First-principles data

| Formula | Symmetry | Method | ΔE_mix vs. Im-3m W and Im-3m Ta [meV per atom] | Isotropic Poisson ratio (VRH) | Isotropic aggregate V_P [km/s] | Polycrystalline shear wave velocity [km/s] | Debye temperature Θ_D from the average sound velocity [K] |
|---|---|---|---|---|---|---|---|
| W5Ta3 | Im-3m, cubic | r2SCAN | -102.2 | 0.341 | 4.697 | 2.308 | 303.0 |